{"formula": "ordered CuI0.5Br0.5", "sg": "I-42d, no. 122", "xc": "r2SCAN+rVV10", "formation energy [eV/atom]": -0.23}
{"formula": "Li-Ni-Ga compound Li2Ni5Ga", "sg": "I4/mmm, no. 139", "xc": "PBE", "formation energy [eV/atom]": -0.13}
{"formula": "thorium iridium hydride ThIrH5", "sg": "Pmc21, no. 26", "xc": "r²SCAN", "formation energy [eV/atom]": -0.39}
{"formula": "thallium yttrium zirconium sulfide TlYZr2S6", "sg": "P63/mcm, no. 193", "xc": "r2SCAN+rVV10", "formation energy [eV/atom]": -1.74}